At the DFT (PBEsol) level, L12 TiAl$_3$ (remark: doubtful: the cell and its end members may not have kept one structure) shows an energy of mixing from Al and Ti in the Fm-3m structure of -394.1 meV/atom.